First-principles data

Crystal	System	Theory	Remark	Quadrupole coupling constant C_Q of ¹¹⁵In [MHz]
amorphous In-Zn mixed oxide with a molar In-to-Zn ratio of 2:1	In atom (bonded to 6 O and 1 H; to 6 O without the defect; 2.11 Å from the defect) at interstitial H (charge -1; as H on metal; nearest metals In at 1.7 Å, Zn at 1.8 Å, In at 2.1 Å, In at 3.3 Å and In at 3.4 Å)	LAK on r²SCAN geometries	such values missed their lab check, which had only other elements; a learned potential made the glass; usually not the lowest form at this charge	-205